Q: What does SevenNet-l3i5 (machine-learned potential) give for InSc4SiC2 (P-6m2)?
A: The bulk modulus is 97 GPa.

Q: What does PBEsol give for Al4PAsSb2 (Amm2)?
A: The bulk modulus is 64 GPa.

Task: estimate the PBEsol result for Al2CuTi (P4/mmm).
Answer: bulk modulus 126 GPa

Task: estimate the PET-OMat-S (machine-learned potential) result for Sr2HfS4 (Pbam).
Answer: bulk modulus 52 GPa

Q: What does PBEsol give for ZrRhAl2 (P4/mmm)?
A: The bulk modulus is 146 GPa.

Q: What does PBEsol give for Be2PN3 (Cmc21)?
A: The bulk modulus is 226 GPa.

Task: estimate the LDA result for ordered CdBr0.75Cl1.25 (Pm).
Answer: bulk modulus 36 GPa

Q: What does PET-OMAD-S (machine-learned potential) give for ordered GaP0.25As0.75 (I-42m)?
A: The bulk modulus is 67 GPa.